Computed values

r2SCAN on HSE06 geometries gives the N_i defect in Si (charge 0, spin 1/2, about Cs symmetry, nucleus: Si with 4 Si at 2.36 to 2.45 Å, 5.66 Å from the atom with the most spin) (remark: the isotropic part lacks core polarization) an isotropic HFCC of ²⁹Si of -94.3 MHz and a ²⁹Si anisotropic hyperfine parameter b (with A∥ = a + 2b) of -6.68 MHz.